First-principles data

Formula, Space group, Case, Method, Result
calcium arsenide CaAs, P-62m, "P_As, site 2e at 0 0 0.29, in the growth that favours it most", r2SCAN+rVV10 with HSE06 band edges, formation energy at the VBM for charge state 0 0.11 eV; formation energy at the VBM for charge state -1 0.57 eV; formation energy at the VBM for charge state -2 1.00 eV; formation energy at the VBM for charge state -3 1.52 eV; formation energy at the VBM for charge state -4 2.10 eV
Pt4B3, C2/c, "(001) surface, ending in half a plane of B over Pt", r2SCAN meta-GGA, scalar surface stress ½ Tr f (positive if tensile) -0.1 N/m